| formula | space group | theory | CBM effective mass [m0] |
|---|---|---|---|
| ordered Ge<sub>0.2</sub>Si<sub>0.8</sub> | R3m | GFN1-xTB (tight binding) | 0.35 |